Computed values

Cu3AgCl4 (I-42m) was studied in PBEsol+D3, where its mean atomic volume equals 19.4 Å3/atom.